Computed values

When SbAl$_5$PAs$_5$ (Cm) is calculated with GGA-PBEsol, the volume is 23 Å³/atom.
When HfTi2IrSi4 (Pm) (+3% biaxial strain in the (001) plane) is calculated with GGA-PBEsol, the volume is 15 Å³/atom.